Computed values

## α-quartz SiO2 (space group P3221), Ge on Si's site next to interstitial K, charge 0, spin 1/2, about C1 symmetry, nucleus: O with 2 Si at 1.60 to 1.63 Å, 4.32 Å from the atom with the most spin
HSE results
remark: this charge is never the stable one
p-orbital spin population in the atom's PAW sphere: 0.007 electrons

## alpha-Al<sub>2</sub>O<sub>3</sub> (space group R-3c), hafnium-fluorine pair (HfAl–FO), charge -1, spin 1/2, about C1 symmetry, nucleus: O with 4 Al at 1.87 to 2.01 Å, 3.32 Å from the atom with the most spin
HSE results
p-orbital spin population in the atom's PAW sphere: 0.027 electrons

## m-ZrO<sub>2</sub>, yttrium-scandium pair (YZr–ScZr), charge -1, spin 1/2, about C1 symmetry, nucleus: O with 1 Sc at 2.15 Å, 1 Zr at 2.18 Å and 1 Y at 2.36 Å, with the most spin
HSE results
remark: this charge is never the stable one
p-orbital spin population in the atom's PAW sphere: 0.674 electrons

## monoclinic HfO<sub>2</sub>, fluorine-barium pair (FO–BaHf), charge 0, spin 1/2, on the O site with 3 Hf at a mean 2.08 Å, about C1 symmetry, nucleus: O with 1 O at 2.04 Å and 4 Hf at 2.13 to 2.76 Å, with the most spin
HSE results
remark: this charge is never the stable one
p-orbital spin population in the atom's PAW sphere: 0.454 electrons